Computed values

[HSE06] Ag1 Al3 Ta2 [No. 194], (10-10) facet, 9.0 Å thick film: work function = 4.3 eV